{"formula": "LiSrP", "sg": "P63/mmc", "xc": "mBJ", "calculated electronic band gap [eV]": 1.98}
{"formula": "Ba2GaNbO6", "sg": "Fm-3m, cubic", "case": "biaxial ε∥ = -1.5%, (111) plane", "xc": "optB88-vdW", "calculated electronic band gap [eV]": 3.25}
{"formula": "rhombohedral double perovskite Ba2BiSbO6", "case": "biaxial ε∥ = -1%, (0001) plane", "xc": "DFT-PBEsol", "remark": "without LO-TO splitting", "highest optical phonon frequency at Γ [cm^-1]": 669}
{"formula": "Pt4Ag3", "sg": "I4/mmm, tetragonal", "xc": "DFT-PBEsol", "heat of formation [eV atom⁻¹]": 0.02}